Computed values

Task: estimate the DFT-PBEsol result for a neutral As vacancy in cubic Mg$_{4}$As$_{3}$ (#220) (magnesium-rich, 56 atoms/cell).
Answer: defect formation energy -1.19 eV

Q: What does DFT-PBEsol give for rhombohedral Ag$_{3}$Cu$_{2}$Al$_{3}$(11-20) surface (#160) (thickness t = 5.7 Å)?
A: The surface energy is 1.19 J/m2.

Q: What does DFT-PBEsol give for tetragonal CuFeSe$_{2}$ (#111)?
A: The density of states within about 0.4 eV of the Fermi level is 0.413 states/eV per atom and the largest spin moment on one atom is 2.859 μB.

Task: estimate the DFT-HSE06 result for tetragonal AuCu$_{4}$(110) surface (#87) (thickness t = 12.4 Å).
Answer: density of states within about 0.2 eV of the Fermi level 0.266 states/eV per atom

Task: estimate the DFT-r2SCAN result for Na substituting for Ca (6-fold site) in Ca3Cu2 (P4/mbm) (1 in 18).
Answer: density of states within about 0.4 eV of the Fermi level 0.626 states/eV per atom

Task: estimate the DFT-r2SCAN result for a 2D sheet of monoclinic NiC$_{4}$N$_{2}$H$_{8}$O$_{4}$ (#12) (1 layer thick).
Answer: ionization energy 5.37 eV

Task: estimate the rVV10 result for monoclinic PdSnSe$_{4}$ (#10).
Answer: density of states within about 0.2 eV of the Fermi level 0.262 states/eV per atom, shear modulus (Hill average) 21.88 GPa, Young's modulus (Hill average) 57.33 GPa and Poisson's ratio (Hill average) 0.310

Q: What does DFT-PBEsol give for tetragonal V$_{4}$MoMn$_{5}$(110) surface (#123) (thickness t = 6.0 Å) (remark: doubtful)?
A: The density of states within about 0.2 eV of the Fermi level is 0.967 states/eV per atom, the spin polarisation near the Fermi level is -22.62 % and the largest spin moment on one atom is 1.535 μB.

Task: estimate the DFT-PBEsol result for a sheet of Co2AsTe2.
Answer: density of states within about 0.4 eV of the Fermi level 0.575 states/eV per atom

Q: What does GW (G₀W₀@PBE) give for a neutral O vacancy (4-fold site) in Na2Li2HfO4 (C2/m) (27-atom cell)?
A: The calculated widest gap near the Fermi level is 2.695 eV and the calculated gap between filled and empty levels is 1.748 eV.

Q: What does DFT-HSE06 give for tetragonal Co$_{4}$Pt$_{5}$Zn(110) surface (#123) (thickness t = 3.8 Å) (remark: doubtful: the cells may be in different spin or electronic states, so their differences needn't come from the stated change)?
A: The net moment is 1.09 μB/atom.

Q: What does r2SCAN+SOC give for Ga at the B position in trigonal YPt$_{6}$B$_{2}$ (#162) (1 in every 6 substituted)?
A: The density of states within about 0.4 eV of the Fermi level is 0.302 states/eV per atom.

Q: What does DFT-HSE06 give for monoclinic H$_{2}$MnPO$_{5}$ (#15) (remark: not the ground state)?
A: The calculated widest gap near the Fermi level is 3.440 eV, the calculated gap between filled and empty levels is 3.440 eV and the largest spin moment on one atom is 3.483 μB.

Q: What does r2SCAN+D3(BJ)-ATM give for Cl at the F position (site 1 of 6) in orthorhombic MgScAg$_{2}$F$_{7}$ (#44) (1 in every 28 substituted)?
A: The substitution energy is 1.99 eV.

Q: What does r2SCAN+rVV10 give for Ni at the Pt position in cubic Rh$_{7}$Pt (#225) (1 in every 4 substituted)?
A: The substitution energy is 0.43 eV.

Task: estimate the DFT-HSE06 result for orthorhombic TiMo(010) surface (#59) (thickness t = 4.4 Å) (remark: doubtful: it includes the strain energy of another functional's geometry).
Answer: surface energy 2.54 J/m2

Task: estimate the DFT-r2SCAN result for hexagonal Ta$_{2}$MoN$_{3}$ (#187).
Answer: density of states within about 0.2 eV of the Fermi level 0.383 states/eV per atom

Q: What does DFT-PBEsol give for Si substituting for As in AsOF (Cc) (1 in 12)?
A: The calculated widest gap near the Fermi level is 1.944 eV and the calculated gap between filled and empty levels is 1.944 eV.

Task: estimate the SevenNet-0 (machine-learned potential) result for cubic Cs$_{2}$LuAgF$_{6}$(110) surface (#225) (thickness t = 12.9 Å).
Answer: surface energy 0.26 J/m2

Q: What does DFT-HSE06 give for a neutral Al-on-Ag antisite in orthorhombic AgCu$_{4}$Al$_{3}$ (#51) (32-atom simulation cell)?
A: The density of states within about 0.4 eV of the Fermi level is 0.172 states/eV per atom.

Q: What does mBEEF give for Br at the O position (site 4 of 4) in monoclinic BaH$_{2}$I$_{2}$O$_{7}$ (#15) (1 in every 14 substituted) (remark: doubtful)?
A: The net spin moment of the cell is 1 μB.

Q: What does OFR2 give for a neutral Cu-on-Nb antisite in NbPdCu4 (F-43m) (24-atom cell)?
A: The density of states within about 0.4 eV of the Fermi level is 0.499 states/eV per atom.

Q: What does r2SCAN+D3(BJ)-ATM give for Hf3PtSe8 (C2/m)?
A: The mean electron mass is 0.44 m_e.

Q: What does MACE-MPA-0 (machine-learned potential) give for tetragonal TiSiC$_{2}$ (#115)?
A: The shear modulus (Hill average) is 60.34 GPa, the Young's modulus (Hill average) is 161.7 GPa, the elastic constant C11 is 293.9 GPa, the elastic constant C12 is 62.42 GPa, the elastic constant C13 is 140.4 GPa and the elastic constant C33 is 245.3 GPa.